{"compound": "zircon-type ZrSiO₄", "system": "Ag_{Si}", "method": "r²SCAN", "remark": "this charge state isn't settled", "Q_Bader(Ag), q = +3 [e]": 1.20, "Q_Bader(Ag), q = +2 [e]": 1.21, "Q_Bader(Ag), q = 0 [e]": 1.32, "Q_Bader(Ag), q = -1 [e]": 1.22, "Q_Bader(Ag), q = -2 [e]": 0.99, "Q_Bader(Ag), q = -3 [e]": 0.63}